We ran DFT-r2SCAN on Pu₂TcH₆ [Fm3̄m] and found that its Tc–H nearest-neighbor distance is 1.79 Å and its Pu–H nearest-neighbor distance is 2.58 Å.
We ran DFT-r2SCAN on Tl3MnSb2S6 [P-1] and found that its Mn–S nearest-neighbor distance is 2.37 Å, its Sb–S nearest-neighbor distance is 2.53 Å and its Tl–S nearest-neighbor distance is 2.95 Å.
When Na₃NpCl₆ [R3̄] is calculated with r²SCAN+U, the Na–Cl nearest-neighbor distance is 2.74 Å and the Np–Cl nearest-neighbor distance is 2.76 Å.
When Ti4AsN2S [P-6m2] is calculated with DFT-r2SCAN, the Ti–N nearest-neighbor distance is 2.12 Å, the Ti–S nearest-neighbor distance is 2.51 Å and the Ti–As nearest-neighbor distance is 2.60 Å.
When Ce₆Pd₁₂In₅ [P6₃/mcm] is calculated with DFT-r2SCAN, the first-neighbor distance r(Pd–Pd) is 2.68 Å, the Pd–In nearest-neighbor distance is 2.70 Å and the Ce–Pd nearest-neighbor distance is 2.89 Å.
We ran DFT-r2SCAN on Pd₅Ag₄Zn [P4/mmm] and found that its Pd–Zn nearest-neighbor distance is 2.58 Å and its Pd–Ag nearest-neighbor distance is 2.81 Å.
When Hf2Nb4In3C3 [C2/c] is calculated with DFT-r2SCAN, the Nb–C nearest-neighbor distance is 2.19 Å, the Hf–C nearest-neighbor distance is 2.26 Å and the Hf–In nearest-neighbor distance is 3.05 Å.
We ran DFT-r2SCAN on Ca₃AgGa₃Ge₂ [P6̄2m] and found that its Ga–Ge nearest-neighbor distance is 2.72 Å, its Ag–Ga nearest-neighbor distance is 2.79 Å and its Ca–Ag nearest-neighbor distance is 2.99 Å.
We ran r²SCAN+rVV10 on Pb₂CdO₂BrCl [Cm] and found that its Cd–O nearest-neighbor distance is 2.15 Å, its Pb–O nearest-neighbor distance is 2.29 Å, its Cd–Cl nearest-neighbor distance is 2.72 Å and its Cd–Br nearest-neighbor distance is 2.87 Å.
We ran DFT-r2SCAN on Zr₅Ge₃ [P6₃/mcm] and found that its Zr–Ge nearest-neighbor distance is 2.76 Å and its first-neighbor distance r(Zr–Zr) is 2.81 Å.
We ran DFT-r2SCAN on Ti6C2O2N [C2/m] and found that its Ti–N nearest-neighbor distance is 2.05 Å, its Ti–C nearest-neighbor distance is 2.07 Å and its Ti–O nearest-neighbor distance is 2.16 Å.
When Sc₂Mo₃Si₄ [Pnma] is calculated with DFT-r2SCAN, the first-neighbor distance r(Si–Si) is 2.48 Å, the Mo–Si nearest-neighbor distance is 2.49 Å and the Sc–Si nearest-neighbor distance is 2.69 Å.
When SrGa₃ [P6₃/mmc] is calculated with DFT-r2SCAN, the first-neighbor distance r(Ga–Ga) is 2.74 Å and the Sr–Ga nearest-neighbor distance is 3.27 Å.
We ran DFT-r2SCAN on Ba₅Sb [C2/m] and found that its Ba–Sb nearest-neighbor distance is 3.52 Å and its first-neighbor distance r(Ba–Ba) is 3.92 Å.
We ran DFT-r2SCAN on Sr₃InGa₃ [C2/m] and found that its first-neighbor distance r(Ga–Ga) is 2.58 Å, its In–Ga nearest-neighbor distance is 2.86 Å and its Sr–Ga nearest-neighbor distance is 3.31 Å.
When CsBr4 [P21/c] is calculated with r²SCAN+rVV10, the first-neighbor distance r(Br–Br) is 2.42 Å and the Cs–Br nearest-neighbor distance is 3.59 Å.
When C14H16O5 [P-1] is calculated with r²SCAN+rVV10, the H–O nearest-neighbor distance is 0.97 Å, the C–H nearest-neighbor distance is 1.08 Å, the C–O nearest-neighbor distance is 1.22 Å and the first-neighbor distance r(C–C) is 1.38 Å.
We ran r²SCAN+rVV10 on C₁₄H₆Cl₂CuN₂O₈ [P1̄] and found that its C–H nearest-neighbor distance is 1.08 Å, its O–N nearest-neighbor distance is 1.22 Å, its C–O nearest-neighbor distance is 1.25 Å, its first-neighbor distance r(C–C) is 1.38 Å, its C–Cl nearest-neighbor distance is 1.72 Å and its Cu–O nearest-neighbor distance is 1.94 Å.
When C₁₀H₈CdCl₂N₂ [C2/c] is calculated with r²SCAN+rVV10, the H–C nearest-neighbor distance is 1.08 Å, the N–C nearest-neighbor distance is 1.33 Å, the N–Cd nearest-neighbor distance is 2.35 Å and the Cd–Cl nearest-neighbor distance is 2.57 Å.
When BaCu₄Si₂ [Cmmm] is calculated with DFT-r2SCAN, the Cu–Si nearest-neighbor distance is 2.33 Å and the Ba–Si nearest-neighbor distance is 3.46 Å.
When CuMgSi4O10 [P4/ncc] is calculated with r²SCAN+U, the Si–O nearest-neighbor distance is 1.60 Å, the Cu–O nearest-neighbor distance is 1.96 Å and the Mg–O nearest-neighbor distance is 2.13 Å.
We ran DFT-r2SCAN on Pr₆Fe₁₃Ag [I4/mcm] and found that its first-neighbor distance r(Fe–Fe) is 2.45 Å, its Pr–Fe nearest-neighbor distance is 3.01 Å and its Pr–Ag nearest-neighbor distance is 3.23 Å.
We ran DFT-r2SCAN on YSn2 [Cmcm] and found that its first-neighbor distance r(Sn–Sn) is 2.95 Å and its Y–Sn nearest-neighbor distance is 3.15 Å.
We ran DFT-r2SCAN on YCo₁₂B₆ [R3̄m] and found that its Co–B nearest-neighbor distance is 2.01 Å and its Y–B nearest-neighbor distance is 3.00 Å.
When Sm(IO₃)₃ [P2₁/c] is calculated with DFT-r2SCAN, the I–O nearest-neighbor distance is 1.79 Å and the Sm–O nearest-neighbor distance is 2.31 Å.
We ran DFT-r2SCAN on CaScZr₂N₄ [Imma] and found that its Zr–N nearest-neighbor distance is 2.23 Å, its Sc–N nearest-neighbor distance is 2.33 Å and its Ca–N nearest-neighbor distance is 2.39 Å.
We ran DFT-r2SCAN on Mg₃Cu₄Al₇ [C2/m] and found that its Cu–Al nearest-neighbor distance is 2.45 Å and its Mg–Cu nearest-neighbor distance is 2.73 Å.
When Ag₃Cd₄ [Immm] is calculated with DFT-r2SCAN, the Ag–Cd nearest-neighbor distance is 2.91 Å.
We ran r²SCAN+rVV10 on CsRbNaP [P3̄m1] and found that its Na–P nearest-neighbor distance is 3.05 Å, its Rb–Na nearest-neighbor distance is 3.51 Å and its Cs–P nearest-neighbor distance is 3.62 Å.
We ran r²SCAN+U on Na₂AgNiF₆ [P2₁/c] and found that its Ni–F nearest-neighbor distance is 1.96 Å, its Ag–F nearest-neighbor distance is 2.09 Å and its Na–F nearest-neighbor distance is 2.23 Å.
We ran DFT-r2SCAN on Ba₃ZrRuO₇ [I4mm] and found that its Ru–O nearest-neighbor distance is 1.98 Å, its Zr–O nearest-neighbor distance is 2.06 Å and its Ba–O nearest-neighbor distance is 2.66 Å.
We ran r²SCAN+rVV10 on K5CuSb2 [R-3m] and found that its Cu–Sb nearest-neighbor distance is 2.47 Å, its K–Sb nearest-neighbor distance is 3.49 Å, its K–Cu nearest-neighbor distance is 3.50 Å and its first-neighbor distance r(K–K) is 3.68 Å.